Computed values

We ran ωB97X-D3(BJ) on gaseous S(OH)(OtBu)⁺ (doublet, cation of: (tert-butoxo)(hydroxo)sulfur) and found that its Hirshfeld charge on S is 0.53 e, its hydroxo ligand Hirshfeld charge q(OH) is 0.12 e, its OtBu Hirshfeld charge is 0.35 e, its Hirshfeld spin density on S is 0.63, its integrated spin density on the OH ligand (Hirshfeld partitioning) is 0.16 and its OtBu Hirshfeld spin population is 0.21.

When gaseous S(NEt2)2⁻ (doublet, in loosely held pieces, anion of: bis(diethylamido)sulfur) is calculated with ωB97X-D3(BJ) (remark: the ion is at best metastable), the Hirshfeld charge on S is -0.47 e and the Hirshfeld spin density on S is 0.03.